[CCSD(T)//PBE0-D3(BJ)] gas-phase reaction InCl2(OAc) → InCl2 + OAc (remark: not checked against measurements; the program warned about an electronic state): bond dissociation enthalpy (BDE) at 298 K = 401.7 kJ mol⁻¹
[CCSD(T)//PBE0-D3(BJ)] gas-phase reaction Sc(OAc)3 → Sc(OAc)2 + OAc (remark: not checked against measurements; the program warned about an electronic state): bond dissociation enthalpy (BDE) at 298 K = 586.8 kJ mol⁻¹